orthorhombic Ba2SnTeS6 (Pmn21, No. 31) was studied in r2SCAN meta-GGA, where its average electron effective mass equals 0.61 m₀.